DFT results

## C2H2 on clean Rh(111), molecular adsorption, coverage 1.01 nm⁻²
vdW-DF2 results
d_min(C_ads-Rh_surf): 2.04 Å